Computed values

CCSD(T)//ωB97X-D3(BJ) gives the gas-phase dissociation InMe(CF3) → In(CF3) + CH3 (remark: not checked against measurements) a ΔE_diss(0 K) of 0.87 eV.

r2SCAN+rVV10 gives wurtzite Al0.67Sc0.33N with 16.7% Y on the cation sublattice ((0001) film at +2% biaxial strain, one quasi-random Al24Sc16Y8N48 cell) a mean BEC of N perpendicular to c of -2.89 e and an average Born effective charge of N, ∥ c of -3.12 e.

HSE06 predicts that wurtzite Al0.67Sc0.33N with 12.5% Y on the cation sublattice (stress-free, one quasi-random Al26Sc16Y6N48 cell) (remark: this method missed its lab check) has a theoretical bandgap energy (counting any defect levels) of 4.3 eV.

ωB97M-V/SMD//B3LYP-D4 predicts that the second transition state in the aqueous cleavage of the Zn-O bond of Zn(OH)(H2O)2-OZn(OH)(H2O)2 (a cluster model of an oxide of In, Ga, Zn or Sn, such as IGZO or ITO) by H2SO4 (3 further explicit waters, etchant at 1 mol/L, its parts already together, a path on which the metal first binds the new group; at this point: Zn-O breaks and H transfer) has a Wiberg bond order (WBO) of the zinc–oxygen bond to the leaving group of 0.04, an IAO charge on the central Zn atom of 1.55 e and a q_IAO(leaving O) of -1.08 e.